First-principles data

| Compound | Symmetry | Case | Method | Result | lab value |
|---|---|---|---|---|---|
| Mg₃Y₃CuSi₂ | P6̄2m, No. 189 | - | PET-MAD-S 1.6 (machine-learned potential) | E_form -0.57 eV/atom | - |
| Co₂MnGa | P4/mmm, No. 123 | ordered P4/mmm structure with 67% unlike-atom pairs | SOGGA | near-EF spin polarization 48.23 %; maximum site-projected spin moment 2.919 μ_B | Co2MnGa (L21, Fm-3m): ordered moment 3 μB (for Mn) |